Computed values

We ran r2SCAN on Cd6S2Se3Te (Pm) (+1.6% uniaxial strain along [001], other dimensions held) and found that its hole mass (harmonic mean over directions) is 0.302 m_e, its energy relative to the unstrained cell is 1.485 meV/atom and its uniaxial stress, positive in tension is 1.298 GPa. When N (P6<sub>3</sub>/mmc, hexagonal) (under an applied pressure of 0.5 GPa) is calculated with rev-vdW-DF2 (remark: doubtful: two programs disagree under rev-vdW-DF2), the hole mass (harmonic mean over directions) is 2.890 m_e.